gaseous [Y(OiPr)3]2 / PBE0-D3(BJ) / smallest Y-O interatomic distance, central atom to ligand: 2.029 Å / maximum centre–ligand Y–O bond distance: 2.249 Å / central Y atomic charge from intrinsic atomic orbitals: 1.34 e / Bader charge of the central Y atom: 2.24 e / central atom–central atom distance: 3.507 Å
clean TiN(100) surface, methoxo(methyl)bis(methylcyclopentadienyl)hafnium adsorbed, 1.16 nm² cell, gas at 10 Pa / transition-state theory on r2SCAN+rVV10 (remark: not checked against measurements) / lg θeq for molecular adsorption at 250 °C, with no reactions considered: -3.7